DFT results

PBEsol0 predicts that In6As3SbP2 [P31m] (remark: doubtful: it includes the strain energy of another functional's geometry) has a ΔH_mix relative to In2AsSb (P3m1) and In2AsP (P3m1) of -3.054 meV per atom.